Computed values

Q: What does r2SCAN give for DyMn2Ge2 [I4/mmm]?
A: The number of 4p electrons per germanium atom in filled states is 3.3 and the germanium 4p band centre (filled states only, Fermi level at zero) is -3.39 eV.

Task: estimate the r2SCAN result for rhombohedral Ca₁₃Y₆F₄₃ [R3].
Answer: total magnetic moment per atom 0.0 Bohr magnetons per atom

Q: What does r2SCAN give for tetragonal Ca₄LaPd₅ [P4/mmm]?
A: The minimum Ca–Pd interatomic distance is 3.04 Å and the minimum La–Pd interatomic distance is 3.10 Å.

Q: What does r2SCAN+U give for rhombohedral Cs₂Mn(CO₃)₂ [R3̄m]?
A: The number of 5p electrons per cesium atom in filled states is 5.9, the occupied Cs 5p band centre relative to the VBM is -7.10 eV, the number of 3d electrons per manganese atom in filled states is 5.2, the occupied Mn 3d band centre relative to the VBM is -1.92 eV, the number of 2p electrons per carbon atom in filled states is 1.4 and the occupied C 2p band centre relative to the VBM is -6.17 eV.

Task: estimate the r2SCAN with spin–orbit coupling result for rhombohedral CsRbGa₂H₈ [R3̄m].
Answer: r2SCAN band gap with spin-orbit coupling 4.97 eV

Q: What does r2SCAN+rVV10 give for orthorhombic Fr₂AgBi [Cmcm]?
A: The formation energy is -0.4 eV per atom.

Task: estimate the r2SCAN result for tetragonal Ti₂Fe₂RuIrGa₂ [P4̄m2].
Answer: site-resolved magnetic moment (Ru) 0.03 μ_B

Task: estimate the r2SCAN+rVV10 shifted to the HSE06 gap result for Sn2Se3S [Pmn21].
Answer: RI (long-wavelength limit) 2.96, high-frequency dielectric constant 8.78, RI at 589 nm 3.52, birefringence Δn at long wavelengths 0.073, refractive-index anisotropy at 589 nm 0.265 and threshold energy for direct absorption of 1 per micrometer 1.88 eV

Q: What does r2SCAN give for SrPb(OH)2Br2 [Cm]?
A: The number of 1s electrons per hydrogen atom in filled states is 0.3, the occupied H 1s band centre relative to the VBM is -5.31 eV, the number of 4p electrons per bromine atom in filled states is 5.6 and the occupied Br 4p band centre relative to the VBM is -1.22 eV.

Task: estimate the r2SCAN result for MgIr4B4 [P42/nmc].
Answer: electronic DOS at the Fermi energy 0.30 per eV per atom

Q: What does r2SCAN give for orthorhombic LaEuCuS₃ [Pnma]?
A: The formation energy is -2.0 eV per atom.

Task: estimate the r2SCAN+rVV10 result for Ba3Se4I2 [C2/c].
Answer: incompressibility 31 GPa

Q: What does r2SCAN give for Ca2MnIr3Ga4 [P-4m2]?
A: The ρλ along the worst axis is 43.1 ×10⁻¹⁶ Ω m².

Q: What does r2SCAN+rVV10 give for rhombohedral AgReBr₆ [R3̄]?
A: The total magnetic moment per atom is 0.2 Bohr magnetons per atom.

Task: estimate the r2SCAN+rVV10 result for Cs2HgI [Cmcm].
Answer: number of 5p electrons per cesium atom in filled states 6.0, cesium 5p band centre (filled states only, Fermi level at zero) -10.73 eV, number of 5d electrons per mercury atom in filled states 10, mercury 5d band centre (filled states only, Fermi level at zero) -7.74 eV, number of 5p electrons per iodine atom in filled states 5.8 and iodine 5p band centre (filled states only, Fermi level at zero) -4.19 eV

Task: estimate the r2SCAN result for monoclinic Ti₄Nb₃ [P2₁/m].
Answer: number of 3d electrons per titanium atom in filled states 2.9, titanium 3d band centre (filled states only, Fermi level at zero) -1.14 eV, number of 4d electrons per niobium atom in filled states 4.4 and niobium 4d band centre (filled states only, Fermi level at zero) -1.63 eV

Task: estimate the r2SCAN result for orthorhombic Cu₄ZnSi [Cmcm].
Answer: principal component of the electric field gradient at the zinc site -5.56 ×10²¹ V/m², η_Q(Zn) 0.70, magnitude of the Zn quadrupole coupling constant 16.4 MHz, highest nuclear quadrupole resonance frequency of zinc 4.56 MHz, principal component of the electric field gradient at the silicon site 2.15 ×10²¹ V/m² and η_Q(Si) 0.66

Task: estimate the r2SCAN+U result for triclinic Cs₂PuBr₄F₂ [P1̄].
Answer: minimum Pu–F interatomic distance 2.10 Å, minimum Pu–Br interatomic distance 2.80 Å and minimum Cs–F interatomic distance 3.10 Å

Q: What does r2SCAN give for SrIn2O4 [Pnma]?
A: The incompressibility is 147 GPa.

Task: estimate the r2SCAN+U result for monoclinic Li₆CoFe(CO₃)₂(PO₄)₂ [Pm].
Answer: minimum C–O interatomic distance 1.28 Å, minimum P–O interatomic distance 1.52 Å, minimum Li–O interatomic distance 1.86 Å, minimum Co–O interatomic distance 2.01 Å and minimum Fe–O interatomic distance 2.01 Å

Task: estimate the r2SCAN with spin–orbit coupling result for tetragonal KCe₂CuS₅ [I4/mcm].
Answer: r2SCAN band gap with spin-orbit coupling 0.22 eV

Task: estimate the r2SCAN result for stillwellite-type lanthanum borogermanate [P3₁].
Answer: modulus of elasticity in shear 64.8 GPa, Young's modulus E 169 GPa, Poisson ratio 0.30, mass per unit volume 5.15 g/cc, bulk modulus −V(∂P/∂V) 142 GPa and universal elastic anisotropy (A_U) 0.07

Q: What does r2SCAN give for orthorhombic Ho₃ReB₇ [Cmcm]?
A: The average volume per atom is 12 Å³ per atom.

Q: What does r2SCAN give for tetragonal Mg₂IrIn [I4̄m2]?
A: The R at λ = 450 nm is 51 %, the R at λ = 550 nm is 49 %, the R at λ = 633 nm is 46 % and the R at λ = 650 nm is 47 %.

Q: What does r2SCAN+rVV10 shifted to the HSE06 gap give for AlP3N3HBr4Cl6 [P-1]?
A: The RI (long-wavelength limit) is 1.74, the high-frequency dielectric constant is 3.04, the RI at 589 nm is 1.77, the birefringence Δn at long wavelengths is 0.068, the refractive-index anisotropy at 589 nm is 0.076 and the Abbe number V_d is 39.

Task: estimate the r2SCAN result for monoclinic Ag₂Hf(BO₃)₂ [C2/m].
Answer: conduction-band effective mass at 7° from the c axis 0.40 m_e, b-axis electron effective mass 0.41 m_e and effective mass of conduction electrons along a direction inclined 7° to the reciprocal lattice vector a* 0.53 m_e

Q: What does r2SCAN+rVV10 shifted to the HSE06 gap give for rhombohedral RbNaSr₂Br₆ [R3]?
A: The n_⊥c (λ = 589 nm) is 1.70 and the n_c(589 nm) is 1.69.

Task: estimate the r2SCAN result for hexagonal Hf₂MoCo₃ [P6₃/mmc].
Answer: number of 5d electrons per hafnium atom in filled states 3.1, hafnium 5d band centre (filled states only, Fermi level at zero) -2.41 eV, number of 4d electrons per molybdenum atom in filled states 5.5, molybdenum 4d band centre (filled states only, Fermi level at zero) -2.52 eV, number of 3d electrons per cobalt atom in filled states 7.7 and cobalt 3d band centre (filled states only, Fermi level at zero) -2.41 eV

Q: What does r2SCAN give for monoclinic Ag₇Zn₂Ga₃ [P2/m]?
A: The R at λ = 450 nm is 75 %, the R at λ = 550 nm is 78 %, the R at λ = 633 nm is 81 % and the R at λ = 650 nm is 82 %.

Q: What does r2SCAN+rVV10 give for monoclinic BaYAuTe₃ [C2/m]?
A: The energy above the hull (EAH) is 89 meV/atom, the atomisation energy per atom is 4.35 eV per atom, the mass per unit volume is 6.85 g/cc and the E_form (SOC) is -1.350 eV per atom.

Task: estimate the r2SCAN with spin–orbit coupling result for monoclinic KS₃ [P2₁/c].
Answer: r2SCAN band gap with spin-orbit coupling 1.87 eV

Task: estimate the HSE06 result for monoclinic Na₂CoPt₂O₆ [C2/m].
Answer: calculated smallest valence-to-conduction band separation at the same k-point 3.24 eV and bandgap calculated with spin–orbit coupling (SOC) 3.14 eV